Simulation summary

Calculations on an O atom (neighbours Ga at 1.83 Å (which has 4 O), Zn at 2.05 Å (5 O), Zn at 2.20 Å (5 O), In at 2.27 Å (6 O); 3.55 Å from the defect) at an O vacancy (charge +2; the missing O was bonded to 1 In, 2 Ga and 1 Zn; nearest metals In at 2.4 Å, Ga at 2.5 Å, Zn at 2.5 Å, Ga at 2.7 Å and Ga at 3.3 Å) in a-InGaZnO4 at a low density of 5.53 g/cm³ with LAK ΔSCF on r2SCAN geometries (remark: not checked against measurements; a learned potential made the glass; without the cell's charged background, about 0.2 eV higher per unit of positive charge) yield a core-level O 1s binding-energy shift (relative to its element's mean in the defect-free film) of 0.10 eV.